Simulation summary

Task: estimate the r²SCAN result for YP₃O₉ (Cc).
Answer: u_rms(O) along a at 298 K 0.127 Å, rms displacement u_rms of O along [010] at T = 298 K 0.129 Å and root mean square atomic displacement (O, ∥ c, 298 K) 0.130 Å

Task: estimate the r²SCAN result for CuS3O9 (Cc).
Answer: u_rms(Cu) along a at 298 K 0.119 Å, rms displacement u_rms of Cu along [010] at T = 298 K 0.114 Å, root mean square atomic displacement (Cu, ∥ c, 298 K) 0.106 Å, u_rms(S) along a at 298 K 0.135 Å, rms displacement u_rms of S along [010] at T = 298 K 0.117 Å and root mean square atomic displacement (S, ∥ c, 298 K) 0.136 Å

Q: What does r2SCAN+rVV10 give for Tl(NH₃)₂Cl (C2/c)?
A: The u_rms(H) along a at 298 K is 0.307 Å, the rms displacement u_rms of H along [010] at T = 298 K is 0.292 Å, the root mean square atomic displacement (H, ∥ c, 298 K) is 0.349 Å, the u_rms(Cl) along a at 298 K is 0.203 Å, the rms displacement u_rms of Cl along [010] at T = 298 K is 0.193 Å and the root mean square atomic displacement (Cl, ∥ c, 298 K) is 0.179 Å.

Q: What does r²SCAN give for Ca2CuRh3O8 (Cm)?
A: The u_rms(Ca) along a at 298 K is 0.093 Å, the rms displacement u_rms of Ca along [010] at T = 298 K is 0.091 Å, the root mean square atomic displacement (Ca, ∥ c, 298 K) is 0.080 Å, the u_rms(Cu) along a at 298 K is 0.087 Å, the rms displacement u_rms of Cu along [010] at T = 298 K is 0.070 Å and the root mean square atomic displacement (Cu, ∥ c, 298 K) is 0.100 Å.

Task: estimate the r²SCAN result for SrBi2O3(TeO3) (R3).
Answer: root mean square atomic displacement (Sr, ∥ c, 298 K) 0.125 Å, square root of the mean-square displacement (MSD) of Sr along an axis normal to c at 298 K 0.103 Å, root mean square atomic displacement (Bi, ∥ c, 298 K) 0.111 Å, square root of the mean-square displacement (MSD) of Bi along an axis normal to c at 298 K 0.095 Å, root mean square atomic displacement (Te, ∥ c, 298 K) 0.113 Å and square root of the mean-square displacement (MSD) of Te along an axis normal to c at 298 K 0.103 Å

Task: estimate the r²SCAN result for LiNbO3-type LiTaO₃.
Answer: root mean square atomic displacement (Li, ∥ c, 298 K) 0.136 Å, square root of the mean-square displacement (MSD) of Li along an axis normal to c at 298 K 0.111 Å, root mean square atomic displacement (Ta, ∥ c, 298 K) 0.055 Å, square root of the mean-square displacement (MSD) of Ta along an axis normal to c at 298 K 0.058 Å, root mean square atomic displacement (O, ∥ c, 298 K) 0.078 Å and square root of the mean-square displacement (MSD) of O along an axis normal to c at 298 K 0.075 Å

Q: What does r2SCAN+rVV10 give for Cs₄USe₅ (I4)?
A: The root mean square atomic displacement (Cs, ∥ c, 298 K) is 0.183 Å, the square root of the mean-square displacement (MSD) of Cs along an axis normal to c at 298 K is 0.167 Å, the root mean square atomic displacement (U, ∥ c, 298 K) is 0.173 Å, the square root of the mean-square displacement (MSD) of U along an axis normal to c at 298 K is 0.122 Å, the root mean square atomic displacement (Se, ∥ c, 298 K) is 0.192 Å and the square root of the mean-square displacement (MSD) of Se along an axis normal to c at 298 K is 0.145 Å.

Q: What does r²SCAN give for Sr₂BiAlS₅ (Cmc2₁)?
A: The u_rms(Sr) along a at 298 K is 0.090 Å, the rms displacement u_rms of Sr along [010] at T = 298 K is 0.125 Å, the root mean square atomic displacement (Sr, ∥ c, 298 K) is 0.113 Å, the u_rms(Bi) along a at 298 K is 0.089 Å, the rms displacement u_rms of Bi along [010] at T = 298 K is 0.099 Å and the root mean square atomic displacement (Bi, ∥ c, 298 K) is 0.109 Å.

Q: What does r2SCAN+rVV10 give for CdBeTe₂ (Cm)?
A: The u_rms(Te) along a at 298 K is 0.107 Å, the rms displacement u_rms of Te along [010] at T = 298 K is 0.110 Å and the root mean square atomic displacement (Te, ∥ c, 298 K) is 0.104 Å.

Q: What does r2SCAN+rVV10 give for SrAg₂SnSe₂S₂ (C2)?
A: The u_rms(S) along a at 298 K is 0.136 Å, the rms displacement u_rms of S along [010] at T = 298 K is 0.123 Å and the root mean square atomic displacement (S, ∥ c, 298 K) is 0.117 Å.

Task: estimate the r²SCAN result for ZnTaNbO₆ (P2₁2₁2).
Answer: u_rms(Zn) along a at 298 K 0.074 Å, rms displacement u_rms of Zn along [010] at T = 298 K 0.080 Å, root mean square atomic displacement (Zn, ∥ c, 298 K) 0.084 Å, u_rms(Ta) along a at 298 K 0.056 Å, rms displacement u_rms of Ta along [010] at T = 298 K 0.059 Å and root mean square atomic displacement (Ta, ∥ c, 298 K) 0.059 Å

Q: What does r²SCAN give for CdSiAsP (I2₁2₁2₁)?
A: The u_rms(As) along a at 298 K is 0.088 Å, the rms displacement u_rms of As along [010] at T = 298 K is 0.089 Å, the root mean square atomic displacement (As, ∥ c, 298 K) is 0.093 Å, the u_rms(P) along a at 298 K is 0.088 Å, the rms displacement u_rms of P along [010] at T = 298 K is 0.087 Å and the root mean square atomic displacement (P, ∥ c, 298 K) is 0.094 Å.

Task: estimate the r²SCAN result for CuAs₂O₆ (C2/m).
Answer: u_rms(Cu) along a at 298 K 0.088 Å, rms displacement u_rms of Cu along [010] at T = 298 K 0.067 Å, root mean square atomic displacement (Cu, ∥ c, 298 K) 0.080 Å, u_rms(As) along a at 298 K 0.053 Å, rms displacement u_rms of As along [010] at T = 298 K 0.057 Å and root mean square atomic displacement (As, ∥ c, 298 K) 0.067 Å

Q: What does r²SCAN give for NbP₂O₇ (P2₁)?
A: The u_rms(Nb) along a at 298 K is 0.066 Å, the rms displacement u_rms of Nb along [010] at T = 298 K is 0.072 Å, the root mean square atomic displacement (Nb, ∥ c, 298 K) is 0.074 Å, the u_rms(P) along a at 298 K is 0.076 Å, the rms displacement u_rms of P along [010] at T = 298 K is 0.082 Å and the root mean square atomic displacement (P, ∥ c, 298 K) is 0.084 Å.

Q: What does r2SCAN+rVV10 give for AgCuIn₂Te₂Se₂ (C2)?
A: The u_rms(Se) along a at 298 K is 0.119 Å, the rms displacement u_rms of Se along [010] at T = 298 K is 0.128 Å and the root mean square atomic displacement (Se, ∥ c, 298 K) is 0.121 Å.

Q: What does r2SCAN+rVV10 give for SrAg₂SiSe₄ (I222)?
A: The u_rms(Ag) along a at 298 K is 0.133 Å, the rms displacement u_rms of Ag along [010] at T = 298 K is 0.164 Å, the root mean square atomic displacement (Ag, ∥ c, 298 K) is 0.204 Å, the u_rms(Sr) along a at 298 K is 0.151 Å, the rms displacement u_rms of Sr along [010] at T = 298 K is 0.138 Å and the root mean square atomic displacement (Sr, ∥ c, 298 K) is 0.111 Å.